revPBE+D3(BJ) gives tetragonal BrCl$_{3}$Cs$_{2}$Li$_{2}$ (space group P$\bar{4}$m2) an energy of formation of -2.05 eV/atom.
PBE predicts that a (0001) film of Tc (about 9 Å thick, with W for the outermost Tc) has a mean distance to the nearest neighbour of 2.699 Å, a height between the outermost atoms of 6.797 Å and a distance from a replaced site to the nearest atom of the rest of the film of 2.827 Å.
PBEsol gives the (110) face of tetragonal CoFe$_{2}$Mn (space group P4mm) (5.9 Å thick) a mean distance to the nearest neighbour of 2.367 Å, a distance between the film's outermost nuclei of 4.132 Å and a shortest distance between two atoms of 2.324 Å.
rev-vdW-DF2 gives a neutral W vacancy in WMoTe4 (space group Pmma) (24-atom cell) a mean outward shift of the defect site's first shell of neighbours of -0.074 Å and a largest shift of a host atom of 0.112 Å.